## monoclinic HfO2 in P2_1/c, indium-copper pair (In(Hf)–Cu(i)), charge +1, spin 1/2, about C1 symmetry, nucleus: Hf with 7 O at 2.05 to 2.22 Å and 1 Cu at 2.58 Å, 2.58 Å from the atom with the most spin
HSE06 results
remark: hardly checked against measurements for such a metal; the isotropic part lacks core polarization
principal ¹⁷⁷Hf hyperfine value (smallest in size): -4.71 MHz
principal ¹⁷⁷Hf hyperfine value (middle in size): -5.06 MHz
principal ¹⁷⁷Hf hyperfine value (largest in size): -5.76 MHz